Computed values

Compound	Space group	Functional	Remark	Net moment [μB per atom]
cubic CsMnF3	Pm-3m	DFT (LDA)	not the ground state	1.0